PBEsol run on TaNb2Ir [P42/mmc], neutral N interstitial, 32-atom cell, from the pure elements (remark: doubtful: the cell's symmetry or starting geometry may have kept it from a lower structure) finished: E_f = 0.21 eV
r2SCAN+rVV10 run on FeZrF6 [Fm-3m], neutral F vacancy, 32-atom cell, from the pure elements (remark: doubtful: the run may have ended in a false, metastable or unconverged electronic or spin state) finished: E_f = 5.29 eV